At the r²SCAN level, ordered W0.5Mo0.5Pt in P4/mmm shows an elastic modulus C33 of 492.6 GPa, an elastic modulus C44 of 191.2 GPa, a Poisson's ratio (Voigt–Reuss–Hill average) of 0.285, a polycrystalline longitudinal sound velocity of 5.295 km/s, a S-wave velocity of the polycrystalline material of 2.903 km/s and an elastic-constant Debye temperature TD of 388.4 K. According to AM05, Ca2TiRh3 intermetallic in R-3m (remark: doubtful: it includes the strain energy of another functional's geometry) has a formation enthalpy of -0.4 eV per atom.